1. Fe3Ag (space group Pm-3m), neutral Ag vacancy, 32-atom cell: PBEsol average displacement of first-nearest-neighbor atoms away from the defect site -0.086 angstrom, displacement d_max of the most displaced host atom 0.086 angstrom
2. Pb5CdTe6 (space group P-1), neutral Pb vacancy (site 1 of 3), 24-atom cell, from the pure elements: optB88-vdW (remark: doubtful: it includes the strain energy of another functional's geometry) defect formation enthalpy ΔHf 2.10 eV
3. Fe3Co2Ni (space group Cmmm), (100) surface, 5.7 Å film: PBE net magnetization 2.13 μ_B/atom
4. CoMnTi2 (space group P4/mmm, tetragonal), (110) facet, 4.2 Å film: PBEsol (remark: doubtful) work function φ 4.26 eV
5. GeN4Si2 (space group P2_1/m, monoclinic), neutral germanium monovacancy (V_Ge), 28-atom cell, from the pure elements: LDA (remark: doubtful: it includes the strain energy of another functional's geometry) defect formation enthalpy ΔHf 9.79 eV
6. Tl2ZnGeSe4 (space group I-42m), (100) surface, 7.9 Å film: PBEsol computed minimum direct energy gap 0.970 eV
7. MoNTi (space group P31m, trigonal), neutral nitrogen monovacancy (V_N) (site 1 of 2), 27-atom cell, from the pure elements: LDA (remark: doubtful: it includes the strain energy of another functional's geometry) defect formation enthalpy ΔHf 4.41 eV
8. NbSi4Ti (space group F222, orthorhombic), (110) facet, 4.1 Å film: PBE work function φ 3.88 eV
9. Ge5Si3 (space group Pmm2, orthorhombic), arsenic atom occupying a germanium lattice site (As_Ge) (next to 4 Ge), 1 in 20: LDA computed E_gap (HOMO-LUMO) 0.000 eV
10. Mo2SiGe (space group P21): PBEsol (remark: doubtful: it includes the strain energy of another functional's geometry) E_form -0.20 eV/atom
11. TiPt8 (space group I4/mmm), (001) surface, 5.9 Å film: PBE work function φ 5.30 eV
12. MnZn (space group Pm-3m, cubic): PBE+SOC density of states within about 0.4 eV of the Fermi energy 0.555 states/eV per atom, highest spin magnetic moment among all atomic sites 2.776 Bohr magnetons [experiment: Mn0.50Zn0.50 (alloy, β1, CsCl type, Pm-3m): ordered moment 3.4 μB (for Mn, canted, total Mn moment, neutron diffraction)]
13. niobium(IV) oxide (space group I4_1/a, tetragonal), neutral hydrogen interstitial (H_i), 24-atom cell: PBE displacement d_max of the most displaced host atom 0.321 angstrom
14. AuCu3Sn4 (space group P-3m1, trigonal), (10-10) facet, 11.0 Å film: PBE+D3(BJ) density of states within about 0.2 eV of the Fermi energy 0.471 states/eV per atom
15. Cu2PBr (space group R3m), (11-20) surface, 5.5 Å film: PET-MAD-S 1.6 (machine-learned potential) (remark: doubtful: the cells may differ in a second way, such as a distortion that only some of them made, so their differences needn't come from the stated change) surface energy γ 0.04 J/m²
16. C3GeSi3Sn (space group Pmm2, orthorhombic): PBE+D3(BJ) density of states within about 0.4 eV of the Fermi energy 0.140 states/eV per atom
17. InAlPSb (space group P3m1), (11-20) surface, 4.3 Å film: PBE+D3 E_vac − E_VBM 5.10 eV
18. titanium disilicide, (001) surface slab, about 11 Å thick: PBE computed energy gap 0.00 eV
19. HfZrN2 (space group Pm): PBE density of states within about 0.4 eV of the Fermi energy 0.311 states/eV per atom
20. Si4TiV (space group F222, orthorhombic), (110) facet, 8.1 Å film: LDA density of states within about 0.2 eV of the Fermi energy 0.686 states/eV per atom
21. In2PSb (space group R3m, rhombohedral), neutral indium monovacancy (V_In) (next to 1 P and 3 Sb), 32-atom cell, from the pure elements: PBEsol+D3 (remark: doubtful: it includes the strain energy of another functional's geometry) defect formation enthalpy ΔHf 1.75 eV
22. niobium oxydiiodide (space group C2, monoclinic), 2D sheet, 1 layer: r²SCAN+rVV10 EA 4.38 eV
23. STeW (space group R3m, rhombohedral), 2D sheet, 4 layers: PBE+D3(BJ) mean nearest-neighbour (NN) spacing 2.524 angstrom, vertical distance between the top and bottom atoms 22.91 angstrom, average spacing between adjacent layers 6.500 angstrom
24. Se4SnTi (space group P2/m, monoclinic), bismuth atom occupying a tin lattice site (Bi_Sn), 1 in 4: PET-OMat-S (machine-learned potential) (remark: doubtful: it includes the strain energy of another functional's geometry) substitutional energy 0.42 eV